DFT results

Crystal	Symmetry	Case	Functional	Remark	Result
HfO2	Pca21	C–F complex (C_O–F_O), in its lowest form at each charge	HSE06	not checked against measurements	charge-state transition level (-1/-3) referenced to the VBM 5.73 eV; ∂(ε(-1/-3) − E_VBM)/∂P 17 meV/GPa; pressure coefficient of EC − ε(-1/-3) -8 meV/GPa
4H-SiC	-	interstitial O atom, in its lowest form at each charge	DD-r2SCAN	not checked against measurements	charge-state transition level (+1/0) referenced to the VBM 0.64 eV; ∂(ε(+1/0) − E_VBM)/∂P -1 meV/GPa; pressure coefficient of EC − ε(+1/0) 4 meV/GPa
2H-MoS2	-	As on the Mo site	HSE06	this method missed its lab check	charge-state transition level (0/-1) referenced to the VBM 0.30 eV; charge-state transition level (0/-1) under the CBM 1.14 eV
bromellite (BeO)	-	In on the Be site	DD-RSH-CAM	a charge may not be stable; the host's gap may be too wide; this method missed its lab check	charge-state transition level (+1/0) referenced to the VBM 7.96 eV; charge-state transition level (+1/0) under the CBM 3.71 eV; charge-state transition level (0/-1) referenced to the VBM 8.19 eV; charge-state transition level (0/-1) under the CBM 3.49 eV
α-Si3N4	-	Li on the Si site, on the 6c site with 4 N neighbours at a mean 1.74 Å	DD-RSH-CAM	-	charge-state transition level (0/-1) referenced to the VBM 1.67 eV; charge-state transition level (0/-1) under the CBM 5.58 eV; charge-state transition level (-1/-3) referenced to the VBM 3.41 eV; charge-state transition level (-1/-3) under the CBM 3.84 eV
ZrO2	Pca21	interstitial Ni	G₀W₀@r2SCAN + r2SCAN relaxation energies	a lower state may be missing; less sure for a partly filled d or f shell; the host's gap may be too narrow; not converged with the cell's size; not checked against measurements	charge-state transition level (+4/+3) referenced to the VBM 0.78 eV; charge-state transition level (+1/0) referenced to the VBM 3.93 eV; charge-state transition level (0/-2) referenced to the VBM 4.79 eV
I adatom on free-standing monolayer 2H-WS2	-	-	rev-vdW-DF2	such values missed their lab check	charge-state transition level (+1/0) referenced to the VBM -0.14 eV; charge-state transition level (+1/0) under the CBM 2.01 eV; (+1/0) charge transition level relative to the vacuum level -6.07 eV; charge-state transition level (0/-1) referenced to the VBM 1.21 eV; charge-state transition level (0/-1) under the CBM 0.66 eV; (0/-1) charge transition level relative to the vacuum level -4.72 eV